DFT results

Q: What does r2SCAN+rVV10 give for the reaction Hf* + 4 F* + 2 H2(g) → Hf vacancy + HfH2F2(g) + 2 HF(g) at a top Hf atom (originally bonded to already come out onto the surface, 6.3 Å from its site, and has 6 F) on fluorinated m-HfO2(-111) with 18.3 F/nm² (in a rebuilt form of the surface, 1.31 nm² cell) (remark: this method missed its lab check on which materials etch; the surface has many rebuilt forms, and lower ones may exist; the surface is metastable, as it has a lower form)?
A: The overall reaction energy per atom removed is 7.36 eV.

Task: estimate the rev-vdW-DF2//r2SCAN+rVV10 result for the reaction Ga* + 3 F* + 3 Al(CH3)3(g) → Ga vacancy + Ga(CH3)3(g) + 3 AlF(CH3)2(g) at a top Ga atom (originally bonded to 5 F) on amorphous GaF3 (1.39 nm² cell) (remark: r2SCAN+rVV10 missed its lab check on which materials etch; one site of one small amorphous model).
Answer: overall reaction energy per atom removed -1.01 eV

Task: estimate the RPBE//r2SCAN+rVV10 result for the etch reaction AlF3(s) + 2 H(Me2amd)(g) → AlF(Me2amd)2(g) + 2 HF(g) (Me2amd = N,N'-dimethylacetamidinate) of AlF3 bulk phase (R-3c) (remark: only r2SCAN+rVV10 has a lab check's verdict).
Answer: overall reaction energy per atom removed 2.34 eV

Q: What does rev-vdW-DF2//r2SCAN+rVV10 give for the reaction Hf* + 4 F* + 4 H2(g) → Hf vacancy + HfH4(g) + 4 HF(g) at a top Hf atom (originally bonded to 5 F and 1 O) on amorphous HfO2 with 6.7 F per nm² (1.19 nm² cell) (remark: r2SCAN+rVV10 missed its lab check on which materials etch; one patch of a glass that a learned potential made; the surface is metastable, as it has a lower form)?
A: The overall reaction energy per atom removed is 12.82 eV.

Q: What does HSE06-D3(BJ)//r2SCAN+rVV10 give for the reaction In* + 3 F* + CO(g) → In vacancy + InF3(CO)(g) at a top In atom (originally bonded to 6 F) on InF3(01-12) (1.17 nm² cell) (remark: not checked against measurements)?
A: The overall reaction energy per atom removed is 4.36 eV.

Task: estimate the HSE06-D3(BJ)//r2SCAN+rVV10 result for the reaction Zr* + 4 F* + 2 Ga(NMe2)3(g) → Zr vacancy + ZrF2(NMe2)2(g) + 2 GaF(NMe2)2(g) at a top Zr atom (originally bonded to 6 F) on β-ZrF4(100) surface (1.54 nm² cell) (remark: r2SCAN+rVV10 missed its lab check on which materials etch).
Answer: overall reaction energy per atom removed 3.92 eV

Q: What does RPBE//r2SCAN+rVV10 give for the reaction Al* + 3 F* + 3 Hacac(g) → Al vacancy + Al(acac)3(g) + 3 HF(g) at a top Al atom (originally bonded to 3 O and 3 F) on fluorine-passivated α-Al2O3(0001) with 15.3 fluorine atoms per nm² (1.37 nm² cell) (remark: r2SCAN+rVV10 missed its lab check on which materials etch)?
A: The overall reaction energy per atom removed is 2.24 eV.

Q: What does HSE06-D3(BJ)//r2SCAN+rVV10 give for the reaction Zr* + 4 F* + CO(g) → Zr vacancy + ZrF4(CO)(g) at a top Zr atom (originally bonded to 6 F) on β-ZrF4(-111) surface (1.80 nm² cell) (remark: not checked against measurements)?
A: The overall reaction energy per atom removed is 2.12 eV.